NH3 adsorbed on Al/Cu-terminated η2-CuAl(001) (axes b < c < a) | rev-vdW-DF2 | adsorption-induced change in zero-point energy 0.1 eV | q$_{ads}$ (Bader) -0.06 e | ΔΦ upon adsorption (1 adsorbate per 1.23 nm²) -0.68 eV | highest adsorbate normal-mode frequency (harmonic approximation) 3418 cm^-1
CH$_3$I on Si-terminated HfSi(210) (b < c < a setting) | rev-vdW-DF2 | adsorption-induced change in zero-point energy 0.02 eV | q$_{ads}$ (Bader) -0.04 e | ΔΦ upon adsorption (1 adsorbate per 1.07 nm²) -0.60 eV | highest adsorbate normal-mode frequency (harmonic approximation) 3103 cm^-1
Al(CH$_3$CH(CH$_2$)CH$_3$)F$_2$ on the Al/Ru-terminated RuAl(110) surface | rev-vdW-DF2 | adsorption-induced change in zero-point energy -0.04 eV | q$_{ads}$ (Bader) 0.12 e | ΔΦ upon adsorption (1 adsorbate per 1.01 nm²) 0.21 eV | highest adsorbate normal-mode frequency (harmonic approximation) 3009 cm^-1
CH3CCH adsorbed on Al-terminated Ni2Al3(10-11) | rev-vdW-DF2 | adsorption-induced change in zero-point energy 0.03 eV | q$_{ads}$ (Bader) -2.45 e | ΔΦ upon adsorption (1 adsorbate per 1.21 nm²) 0.07 eV | highest adsorbate normal-mode frequency (harmonic approximation) 2955 cm^-1